Calculated properties

Formula & System & Method & Remark & ¹⁷O quadrupolar coupling constant C_Q [MHz] \\
\hline
amorphous In-Zn-O with In:Zn = 5:1 & O atom (bonded to 3 In and 1 Zn at 1.92 to 2.20 Å), defect-free, quenched sample 6 & HSE06 on r²SCAN geometries & such values missed their lab check; a learned potential made the glass & 2.17 \\